First-principles data

With DFT (r2SCAN), we obtain for Sr3TcN3 (R-3) a spectral reflectance R(λ) at 450 nm of 25 %, a spectral reflectance R(λ) at 550 nm of 20 %, a spectral reflectance R(λ) at 633 nm of 23 % and a spectral reflectance R(λ) at 650 nm of 25 %.
With hybrid DFT (HSE06), we obtain for BaYAgTe2Se (Cmcm, No. 63) a computed E_gap of 1.52 eV.
Calculations on Ba2PdThO6 (Fm-3m) with DFT (r2SCAN) yield a highest O NQR frequency of 1.72 MHz.
With DFT (r2SCAN), we obtain for YSc5In4 (P4/mmm, No. 123) a N_4d(E_F) of Y in states/(eV·Y atom) of 0.68, a N_3d(E_F) of Sc in states/(eV·Sc atom) of 0.77, a N_5s(E_F) of In in states/(eV·In atom) of 0.022 and a N_5p(E_F) of In in states/(eV·In atom) of 0.18.
Calculations on ThNi2Ge2 (I4/mmm, No. 139) with DFT (r2SCAN) yield a wavelength of the reflectance dip of 410 nm and a reflectivity at the dip of 35 %.
Calculations on Fe3B7O14 (Cc) with r2SCAN+U yield a volume magnetization μ_0M of 0.16 T.
Calculations on BaAsS3 (P21/c, No. 14) with r2SCAN+rVV10 yield an energy separation ΔE to the next valence band of 0.00 eV.
Calculations on C10H12Co2N2O10 (P21/c) with r2SCAN+rVV10 yield a nearest-neighbour H–O distance of 0.98 angstrom, a nearest-neighbour H–C distance of 1.08 angstrom, a nearest-neighbour C–O distance of 1.25 angstrom, a nearest-neighbour N–C distance of 1.34 angstrom and a nearest-neighbour Co–O distance of 2.05 angstrom.
Calculations on Zn2AlAsO6 (C2/c, No. 15) with DFT (r2SCAN) yield a band gap pressure coefficient of 45.3 meV/GPa, a computed dE_g/d ln V of -8.13 eV, a computed volume deformation potential of the minimum direct band gap of -7.47 eV and a hydrostatic bulk modulus of 180 GPa.
With r2SCAN+U, we obtain for Li3MnF5 (P-1) an E(VB) − E(VB−1) in the spin channel of the valence-band maximum of 0.32 eV and an energy spacing ΔE between the α- and β-spin valence-band tops of 0.27 eV.
Calculations on Ta2V3Fe (R-3m) with DFT (r2SCAN) yield a log-log slope of magnetic moment versus volume of 4.35 and a hydrostatic bulk modulus of 207 GPa.
Calculations on CH5ClN6 (P21/c, No. 14) with r2SCAN+rVV10 yield an average Bader volume per C atom of 5.2 Å^3, an average Bader volume per H atom of 2.5 Å^3, an average Bader volume per N atom of 13.1 Å^3 and an average Bader volume per Cl atom of 35.5 Å^3.
Calculations on FeNi2Pt3 (Cmmm, No. 65) with DFT (r2SCAN) yield a N_3d(E_F) of Fe in states/(eV·Fe atom) of 0.37, a N_3d(E_F) of Ni in states/(eV·Ni atom) of 1.15 and a N_5d(E_F) of Pt in states/(eV·Pt atom) of 0.41.
With DFT (r2SCAN), we obtain for pyrochlore Bi2Rh2O7 a computed band gap with SOC of 0.00 eV.
Calculations on KCaP3O9 (P-6c2, No. 188) with DFT (r2SCAN) yield a m_e* of 0.55 m_0.
Calculations on Ti4CuAu (P4/mmm, No. 123) with DFT (r2SCAN) yield a C11 of 221 GPa, a C12 of 72.1 GPa, a C13 of 125 GPa, a C33 of 179 GPa, a C44 of 95.5 GPa and a C66 of 43.0 GPa.
Calculations on RbPdTe (C2/m, No. 12) with r2SCAN+rVV10 yield a number of 4p electrons per rubidium atom in filled states of 6.0, a mean energy of the filled rubidium 4p states measured from the Fermi level of -11.77 eV, a number of 4d electrons per palladium atom in filled states of 9.4, a mean energy of the filled palladium 4d states measured from the Fermi level of -2.54 eV, a number of 5s electrons per tellurium atom in filled states of 1.8 and a mean energy of the filled tellurium 5s states measured from the Fermi level of -11.34 eV.
With DFT (r2SCAN), we obtain for Ca2LaZn2 (P4/mbm, No. 127) an imaginary part of the interband dielectric function at 0.5 eV of 49, an imaginary part of the interband dielectric function at 0.75 eV of 38, an imaginary part of the interband dielectric function at 1 eV of 29, an imaginary part of the interband dielectric function at 1.25 eV of 26, an imaginary part of the interband dielectric function at 1.5 eV of 20 and an imaginary part of the interband dielectric function at 2 eV of 14.
With DFT (r2SCAN), we obtain for LaCuMnSe3 (P21/m, No. 11) a computed minimum direct band gap of 1.03 eV.
With r2SCAN+rVV10, we obtain for C7H7N3O2S (P-1, No. 2) a band gap pressure coefficient of -88.6 meV/GPa, a computed dE_g/d ln V of 1.05 eV, a computed volume deformation potential of the minimum direct band gap of 1.01 eV and a hydrostatic bulk modulus of 11.9 GPa.
Calculations on Sc3In2Te6 (C2/m) with r2SCAN+rVV10 yield a wavelength of the reflectance dip of 410 nm and a reflectivity at the dip of 38 %.
With hybrid DFT (HSE06), we obtain for C12H9ClN2S (P-1, No. 2) a computed E_gap of 3.73 eV.
With DFT (r2SCAN), we obtain for ScZr2Ni3Al3 (Amm2, No. 38) an absorption cross section per unit volume of a small sphere in water from 400 to 700 nm of 13 μm²/μm³ and an absorption cross section per unit volume of a small sphere in water from 700 to 1350 nm of 4.0 μm²/μm³.
With r2SCAN+rVV10, we obtain for NaAuSnTe2 (P2/c) an absorption cross section per unit volume of a small sphere in water from 400 to 700 nm of 9.7 μm²/μm³ and an absorption cross section per unit volume of a small sphere in water from 700 to 1350 nm of 3.8 μm²/μm³.
Calculations on La2WO6 (P21/c, No. 14) with hybrid DFT (HSE06) yield a computed E_gap of 4.60 eV.
Calculations on Sc2ZrNi9 (P63/mmc, No. 194) with DFT (r2SCAN) yield a density of states at the Fermi energy of 0.84 per eV per atom.
With DFT (r2SCAN), we obtain for La5C2Cl9 (P-1, No. 2) an average Bader volume per La atom of 21.6 Å^3, an average Bader volume per C atom of 14.8 Å^3 and an average Bader volume per Cl atom of 28.9 Å^3.
With hybrid DFT (HSE06), we obtain for Al4GeS7 (Pmn21) a computed E_gap of 3.65 eV.
Calculations on VCrRu (Amm2) with DFT (r2SCAN) yield a density of states at the Fermi energy of 0.68 per eV per atom.
With DFT (r2SCAN), we obtain for the 121Sb Mössbauer spectrum of Zr5PdSb3 (P63/mcm) a δ_IS (Sb, rel. to InSb) of 1.91 mm/s, a Sb quadrupole coupling constant of -1.50 mm/s, a principal EFG component V_zz at the Sb site of 3.42 ×10²¹ V/m² and a Sb quadrupolar asymmetry parameter η_Q of 0.31.
Calculations on V5Re4 (I4/mmm, No. 139) with DFT (r2SCAN) yield an absorptive part ε_2 of the interband dielectric function averaged from 800 to 2500 nm of 38.
With DFT (r2SCAN), we obtain for Sr2IrPtSn4 (Amm2, No. 38) a heat of formation of -0.70 eV per atom.